Computed values

- amorphous InGaZnO4 (a-InGaZnO4), O atom (neighbours Ga at 1.82 Å (which has 4 O), Zn at 1.92 Å (4 O), Zn at 2.01 Å (4 O); 3.04 Å from the defect) at an O vacancy holding two H (charge 0; as two H on metals; the missing O was bonded to 1 Ga and 3 Zn; nearest metals Zn at 1.7 Å, Zn at 1.9 Å, Zn at 2.5 Å, Ga at 3.1 Å and In at 3.4 Å): LAK on r²SCAN geometries (remark: such values missed their lab check; a learned potential made the glass) ¹⁷O C_Q 4.65 MHz, asymmetry parameter η of the electric field gradient tensor 0.82